Calculated properties

Formula	Symmetry	System	Theory	Remark	Surface energy [J m-2]
KNbSe2	R3m	(10-11) surface	r2SCAN+rVV10	may be polar	0.79
hexagonal intermetallic YZrWOs₃	P6₃mc	(101̄0) surface plane	r²SCAN	-	2.44
hexagonal LaB₃N₄	P6̄2c	(0001) surface plane	r²SCAN	-	0.49
orthorhombic Mn₃N₄ (manganese nitride)	Pnma	(100) surface plane	r²SCAN	-	1.59
orthorhombic intermetallic Nb₃WIr₂Pt₆	Pmm2	(113) surface plane	r²SCAN	-	2.52
orthorhombic ScNiSi (scandium nickel silicide)	Pnma	(201) surface plane, without spin polarization	r²SCAN	-	1.83
monoclinic LuSnF₇ (lutetium tin fluoride)	P2₁/c	(101̄) surface plane	r²SCAN	-	0.81
orthorhombic CoRuP₂ (cobalt ruthenium phosphide)	Pmn2₁	(011) surface plane, without spin polarization	r²SCAN	-	1.64
rhombohedral SrScHf₂N₄ (strontium scandium hafnium nitride)	R3̄m	(0001) surface plane	PBEsol	-	1.29
C40 WSi₂	-	(0001) surface plane	r²SCAN	-	2.03
orthorhombic MnSiN₂	Pna2₁	(110) surface plane	r²SCAN	may be polar	2.04
triclinic RaN₂O₆	P1̄	(011) surface plane	r2SCAN+rVV10	-	0.16